a-SiO$_2$ (4.1 OH/nm²), reaction O-[C5H13O2Si]* + MoO2Cl2 → O-MoOCl2(O[C5H13O2Si])* at a full inhibitor layer of trimethoxy(propyl)silane (bound by Si(nPr)(OMe)3 + H* → SiC5H13O2* + CH4O; 2.8 per nm²), less one molecule per cell,, 1.45 nm² surface unit cell, gas-phase pressure of 10 Pa / transition-state theory on rev-vdW-DF2//r²SCAN+rVV10 (remark: not checked against measurements; from a constrained structure, not a true saddle; one patch of a glass that a learned potential made; the slab has a lower form; the true top may be higher; with estimated vibrations) / log10(k/s⁻¹) from the adsorbed state at 400 °C: 2.2
amorphous Al2O3 with 7.2 OH per nm², reaction [C4H12NSi]* + Ru(tmm)(CO)3 → [C4H12NSi]Ru(tmm)(CO)2* + CO (Ru(tmm)(CO)3 = tricarbonyl(trimethylenemethane)ruthenium) at a full inhibitor layer of bis(dimethylamino)dimethylsilane (bound by SiMe2(NMe2)2 + H* → SiC4H12N* + C2H7N; 1.8 per nm²), less one molecule per cell,, 1.11 nm² cell, gas at 10 Pa / transition-state theory on ωB97M-V//r²SCAN+rVV10 (remark: not checked against measurements; an unconfirmed saddle; one patch of a glass that a learned potential made; the slab has a lower form; with estimated vibrations) / log10(k/s⁻¹) from the adsorbed state at 250 °C: -6.1
bare W(110), reaction [S]* + HfCp(NMe2)3 → NMe2* + [S]Hf(C5H5)(NMe2)2* (HfCp(NMe2)3 = (cyclopentadienyl)tris(dimethylamido)hafnium) at a full inhibitor layer of benzenethiol (bound by PhSH → C6H5* + S* + ½ H2; 2.0 per nm²), 1.48 nm² cell, gas at 10 Pa / transition-state theory on rev-vdW-DF2//r²SCAN+rVV10 (remark: not checked against measurements; from a constrained structure, not a true saddle; with estimated vibrations) / log10(k/s⁻¹) from the adsorbed state at 250 °C: -10.9
amorphous Si$_3$N$_4$ surface with 4.3 NH$_2$ nm⁻² and 4.3 NH nm⁻², reaction Ru(tmm)(CO)3 → Ru(tmm)(CO)2* + CO (Ru(tmm)(CO)3 = tricarbonyl(trimethylenemethane)ruthenium) at a full inhibitor layer of butanoic acid (bound by nPrCOOH + NH2* → C4H7O2* + NH3; 4.3 per nm²), less one molecule per cell,, 1.16 nm² surface unit cell, gas-phase pressure of 10 Pa / transition-state theory on rev-vdW-DF2//r²SCAN+rVV10 (remark: not checked against measurements; its edge-sharing tetrahedra may be unusually reactive; one patch of a glass that a learned potential made; the slab has a lower form; with estimated vibrations) / log10(k/s⁻¹) from the adsorbed state at 250 °C: -8.2
amorphous HfO2 with 6.7 OH per nm², reaction Ru(C6H6)(chd) → Ru(C6H6)* + chd (Ru(C6H6)(chd) = (benzene)(1,3-cyclohexadiene)ruthenium), 1.19 nm² cell, gas at 10 Pa / transition-state theory on optB88-vdW//r²SCAN+rVV10 (remark: r2SCAN+rVV10 missed its lab check on sticking probabilities; a higher saddle may lie on the way; a lower path may exist; a structure isn't fully relaxed; crowded by its periodic images; one patch of a glass that a learned potential made; the saddle covers only part of the step; the saddle may be that of another motion; with estimated vibrations) / log10(k/s⁻¹) from the adsorbed state at 250 °C: -14.3
pristine Ru(0001), reaction Hf(OtBu)4 → Hf(OtBu)3* + OtBu* (Hf(OtBu)4 = tetrakis(tert-butoxo)hafnium) at a full inhibitor layer of bis(dimethylamino)dimethylsilane (bound by SiMe2(NMe2)2 → SiC6H17N2* + ½ H2; 1.9 per nm²), less one molecule per cell,, 1.57 nm² surface unit cell, gas-phase pressure of 10 Pa / transition-state theory on rev-vdW-DF2//r²SCAN+rVV10 (remark: not checked against measurements; with estimated vibrations) / log10(k/s⁻¹) from the adsorbed state at 250 °C: -16.0
bare Cu(111), reaction toluidine → C7H8N* + H* (by N-H scission; toluidine = p-toluidine), 0.88 nm² cell, gas at 10 Pa / transition-state theory on optB88-vdW//r²SCAN+rVV10 (remark: r2SCAN+rVV10 missed its lab check on sticking probabilities) / log10(k/s⁻¹) from the adsorbed state at 250 °C: -1.0
pristine Mo(110), reaction GaMe3 → GaMe2* + Me* (GaMe3 = trimethylgallium) at a full inhibitor layer of butanethiol (bound by BuSH → C4H9S* + ½ H2; 5.9 per nm²), 1.54 nm² surface unit cell, gas-phase pressure of 10 Pa / transition-state theory on rev-vdW-DF2//r²SCAN+rVV10 (remark: not checked against measurements; a higher saddle may lie on the way; from a constrained structure, not a true saddle; the inhibitors move aside, over an unknown barrier; the top may be a constrained point on the way into the layer; with estimated vibrations) / log10(k/s⁻¹) from the adsorbed state at 250 °C: -12.4